Sc on Hf's site next to interstitial H in monoclinic HfO2 (space group P21/c) (charge -1, spin 1/2, about C1 symmetry, nucleus: Hf with 7 O at 2.09 to 2.24 Å and 1 H at 2.35 Å, with the most spin) was studied in r2SCAN on HSE06 geometries (remark: hardly checked against measurements for such a metal; this charge is never the stable one; the orbital term is left out, and may be large; the isotropic part lacks core polarization), where its isotropic component of the ¹⁷⁷Hf hyperfine tensor equals -28.9 MHz and its dipolar ¹⁷⁷Hf hyperfine coupling constant T (A∥ = a_iso + 2T) equals 4.37 MHz.